formula & space group & system & method & remark & result \\
\hline
N$_{2}$_ad → 2 N_ad on Rh(100) & - & - & r²SCAN+rVV10//rev-vdW-DF2 & not checked against measurements & reaction energy (each species adsorbed separately) -0.47 eV \\
alpha-GaN & - & defect pair of boron replacing gallium and oxygen replacing nitrogen ($\mathrm{B_{Ga}}$–$\mathrm{O_{N}}$), charge +1, Cs symmetry, local vibrational mode: the 7th highest of 10, in a phonon gap & DFT (r2SCAN) & its lab check passed, but had no case like this & harmonic wavenumber 434 cm-1; harmonic wavenumber (¹⁰B in place of ¹¹B at the defect's B) 438 cm-1 \\
amorphous mixed oxide of indium, gallium and zinc in the atomic proportions 3:1:1 & - & Ga atom (bonded to 4 O; 3.54 Å from the defect) at an O vacancy holding one H (charge -1; as H on metal; the missing O was bonded to 2 In and 2 Zn; nearest metals Zn at 1.7 Å, Zn at 1.9 Å, In at 2.4 Å, Zn at 2.5 Å and Ga at 3.2 Å) & DFT (r2SCAN) & not checked against measurements; a learned potential made the glass; it may ionize in a larger cell; metals trap two of the electrons, and in HSE06 such forms are almost never as stable as charge +1; includes a lasting rearrangement of the glass; without the cell's charged background, about 0.2 eV higher per unit of positive charge; with the core hole its sign may differ & initial-state Ga 1s binding-energy shift (relative to its element's mean in the defect-free film) 0.08 eV; initial-state Ga 1s binding-energy shift (relative to the same atom without the defect) 0.07 eV \\
TiSi$_{2}$ & Cmcm & lanthanum diffusing by the vacancy mechanism, on the Si site, paired with a V_Si, axes a < c < b & DFT (r2SCAN) & not checked against measurements; activation energies built on it missed their lab check & migration barrier (along [100]) 2.38 eV; upper bound on the migration barrier (within the (010) plane) 2.47 eV; upper bound on the migration barrier (in all three dimensions) 3.96 eV; top of the highest hop in which the guest moves (above the lowest guest-vacancy pair) 2.38 eV \\
transition state of the gas-phase protolysis Ti(NH2)CpCl2 + NH3 → Ti(NH2)2CpCl + HCl & - & singlet pathway, elementary step 2 of 2 & ωB97X-D3(BJ) & - & H-Cl distance (bond that the reaction forms) 1.30 Å; H-Cl Mayer bond order (bond that the reaction forms) 0.92 \\
N$_{2}$* on NH-precovered Mo(321), 12.6 NH nm⁻² & - & cell cross-section 1.11 nm^2 & r²SCAN+rVV10//rev-vdW-DF2 & the same calculation in rev-vdW-DF2 missed its lab check on clean surfaces & adsorption energy (negative if bound) -0.76 eV; change in adsorption energy from the clean surface (positive if weaker) 1.27 eV \\
a shorted capacitor of polar (Pca21) Hf0.5Zr0.5O2 (001) between Mo(110) electrodes & - & 8 cation planes thick, ordered alloy, bcc Mo strained to fit the film, abrupt single-domain model, polarization counted from cubic fluorite, with Zn in place of all the outermost cations and 1 O removed for each outermost cation at its top interface & LDA on r²SCAN+rVV10 geometries & not checked against measurements; such voltages were far off in lab checks, mostly with the wrong sign & built-in voltage (top electron barrier minus bottom, at zero displacement field) 0.58 V \\
pristine m-HfO$_{2}$(-111) surface & - & band of the symmetric C-H stretch of CH3 bonded to Si (the higher in wavenumber of 2 such; one mode per cell) at the reacting site after the step SiMe2(NMe2)2 → SiMe2(NMe2)* + NMe2*, supercell cross-section 1.3 nm² & DFT (PBEsol) & not checked against measurements; the product may have lower forms; rough, from few k-points & infrared intensity (per cell, summed over both in-plane directions) 2.1 km/mol \\